According to r2SCAN+rVV10, YBr in R-3m, #166 has a D_calc of 4.61 g/cc and a cohesive energy Ec of 4.38 eV/atom.
According to DFT-r2SCAN, GaY2As in Pmmn, #59 has a D_calc of 5.48 g/cc, a formation energy with respect to competing phases of 7 meV atom⁻¹, a cohesive energy Ec of 4.77 eV/atom and a density of states at the Fermi level of 0.31 per eV per atom.
According to DFT-PBE, TaHf3C4 in Pm-3m, #221 has a D_calc of 13.04 g/cc, a formation energy with respect to competing phases of 4 meV atom⁻¹, a cohesive energy Ec of 8.21 eV/atom and a density of states at the Fermi level of 0.20 per eV per atom.
At the r2SCAN+U level, NiCaF5 in C2/c, #15 shows a D_calc of 3.37 g/cc and a formation energy with respect to competing phases of -3 meV atom⁻¹.
At the r2SCAN+U level, V2Tl2K2O7 in C2/m, #12 shows a D_calc of 5.05 g/cc and a formation energy with respect to competing phases of 20 meV atom⁻¹.
According to DFT-PBE, Hf2Ni3Si4 in Cmce has a D_calc of 8.76 g/cc, a formation energy with respect to competing phases of -14 meV atom⁻¹, a cohesive energy Ec of 5.78 eV/atom and a density of states at the Fermi level of 0.38 per eV per atom.
According to DFT-r2SCAN, Zr2Cu3Al3 in Im-3m has a D_calc of 5.89 g/cc, a formation energy with respect to competing phases of 161 meV atom⁻¹, a cohesive energy Ec of 4.53 eV/atom and a density of states at the Fermi level of 0.62 per eV per atom.
According to r2SCAN+rVV10, RbSr2Br4Cl in I4/mcm has a D_calc of 4.12 g/cc, a formation energy with respect to competing phases of 30 meV atom⁻¹ and a cohesive energy Ec of 3.90 eV/atom.
At the DFT-r2SCAN level, Bi5Sm3 in I4/mmm, #139 shows a D_calc of 9.73 g/cc, a formation energy with respect to competing phases of 114 meV atom⁻¹ and a density of states at the Fermi level of 0.49 per eV per atom.
According to rev-vdW-DF2, AuAgBr4 in P21/c, #14 has a D_calc of 6.29 g/cc and a formation energy with respect to competing phases of 29 meV atom⁻¹.
At the DFT-r2SCAN level, AlSrSiN3 in P21, #4 shows a D_calc of 4.18 g/cc, a formation energy with respect to competing phases of 6 meV atom⁻¹ and a cohesive energy Ec of 5.54 eV/atom. When AlSrSiN3 (orthorhombic, Cmc21) is measured, the density is 4.145 g/cm³ (calculated from X-ray cell).
According to r2SCAN+rVV10, EuLiF3 in R-3c, #167 has a D_calc of 6.41 g/cc, a formation energy with respect to competing phases of 18 meV atom⁻¹ and a cohesive energy Ec of 5.08 eV/atom.
According to DFT-r2SCAN, Ti2Mg2C in R-3m, #166 (without spin polarization) has a D_calc of 3.11 g/cc, a cohesive energy Ec of 4.53 eV/atom and a density of states at the Fermi level of 0.40 per eV per atom.
At the DFT-r2SCAN level, SnInPN4 in I-4, #82 shows a D_calc of 5.50 g/cc, a formation energy with respect to competing phases of -47 meV atom⁻¹ and a cohesive energy Ec of 4.27 eV/atom.
At the DFT-r2SCAN level, Mn5LiGe2 in I-42d, #122 shows a D_calc of 6.39 g/cc, a cohesive energy Ec of 3.35 eV/atom and a density of states at the Fermi level of 0.383 per eV per atom.
According to DFT-r2SCAN, Zn4GaAsS4 in I-4 has a D_calc of 4.36 g/cc, a formation energy with respect to competing phases of 100 meV atom⁻¹ and a cohesive energy Ec of 3.12 eV/atom.